Task: estimate the GGA-PBEsol result for ScTi5Co6 (space group No. 71).
Answer: lowest optical phonon at the zone centre (negative if imaginary) 112.0 cm⁻¹

Q: What does PET-OMat-S (machine-learned potential) give for Sc2Ir3Zn (space group No. 164)?
A: The lowest optical phonon at the zone centre (negative if imaginary) is 98.82 cm⁻¹.

Q: What does GGA-PBEsol give for Sr2YCu3O6 (space group No. 123)?
A: The lowest optical phonon at the zone centre (negative if imaginary) is 57.57 cm⁻¹.

Task: estimate the GGA-PBEsol result for Cu2HgGeS3Te (space group No. 8).
Answer: lowest optical phonon at the zone centre (negative if imaginary) 36.65 cm⁻¹

Task: estimate the PET-OMat-S (machine-learned potential) result for FePt2Ni (space group I-4m2).
Answer: lowest optical phonon at the zone centre (negative if imaginary) 137.0 cm⁻¹

Task: estimate the PET-MAD-S 1.6 (machine-learned potential) result for Fr2ScInCl6 (space group Fm-3m).
Answer: lowest optical phonon at the zone centre (negative if imaginary) 25.84 cm⁻¹

Task: estimate the GGA-PBEsol result for Rb2AcOsO6 (space group No. 225).
Answer: lowest optical phonon at the zone centre (negative if imaginary) 87.34 cm⁻¹

Q: What does GGA-PBEsol give for CaMgPt2Al2 (space group No. 164)?
A: The lowest optical phonon at the zone centre (negative if imaginary) is 71.15 cm⁻¹.

Q: What does rVV10 give for MnAs2F12 (space group No. 2)?
A: The lowest optical phonon at the zone centre (negative if imaginary) is 68.43 cm⁻¹.

Task: estimate the MACE-MPA-0 (machine-learned potential) result for Sr5Si4 (space group No. 12).
Answer: lowest optical phonon at the zone centre (negative if imaginary) 58.44 cm⁻¹

Q: What does PET-OMAD-S (machine-learned potential) give for Zn2Al3 (space group No. 164)?
A: The lowest optical phonon at the zone centre (negative if imaginary) is 46.17 cm⁻¹.

Q: What does SevenNet-0 (machine-learned potential) give for CoGaGe (space group No. 129)?
A: The lowest optical phonon at the zone centre (negative if imaginary) is 89.58 cm⁻¹.

Q: What does PET-OMAD-S (machine-learned potential) give for Sc2InN (space group No. 63)?
A: The lowest optical phonon at the zone centre (negative if imaginary) is 47.01 cm⁻¹.

Task: estimate the EAM (force field) result for Zr5AlPb2 (space group No. 140) (remark: doubtful: it relaxed to a cell whose proportions differ from the given one's by over 8%).
Answer: lowest optical phonon at the zone centre (negative if imaginary) -52.19 cm⁻¹

Q: What does GGA-PBEsol give for Zr5FePt2 (space group Pbam)?
A: The lowest optical phonon at the zone centre (negative if imaginary) is 39.15 cm⁻¹.

Q: What does GGA-PBEsol give for In5Te2SeS2 (space group No. 166)?
A: The lowest optical phonon at the zone centre (negative if imaginary) is 35.76 cm⁻¹.

Task: estimate the PET-MAD-S 1.6 (machine-learned potential) result for Cd4HgS4Te (space group No. 8).
Answer: lowest optical phonon at the zone centre (negative if imaginary) 20.06 cm⁻¹

Task: estimate the GGA-PBEsol result for In2Ga3As3Sb2 (space group No. 44).
Answer: lowest optical phonon at the zone centre (negative if imaginary) 37.24 cm⁻¹

Task: estimate the GGA-PBEsol result for ZrTiCoPd (space group No. 99).
Answer: lowest optical phonon at the zone centre (negative if imaginary) 102.5 cm⁻¹

Task: estimate the PET-MAD-S 1.6 (machine-learned potential) result for NaSnF2Br (space group No. 11).
Answer: lowest optical phonon at the zone centre (negative if imaginary) 32.75 cm⁻¹

Task: estimate the GGA-PBEsol result for Cs2PtHgBr6 (space group No. 139).
Answer: lowest optical phonon at the zone centre (negative if imaginary) 21.39 cm⁻¹

Q: What does SevenNet-0 (machine-learned potential) give for SrMg2CrN4 (space group Pmn21)?
A: The lowest optical phonon at the zone centre (negative if imaginary) is 62.76 cm⁻¹.

Task: estimate the PET-OMAD-S (machine-learned potential) result for CaAg3In (space group No. 107).
Answer: lowest optical phonon at the zone centre (negative if imaginary) 78.91 cm⁻¹

Q: What does PET-OMat-S (machine-learned potential) give for Ti2MoSb (space group P4/mmm)?
A: The lowest optical phonon at the zone centre (negative if imaginary) is 132.1 cm⁻¹.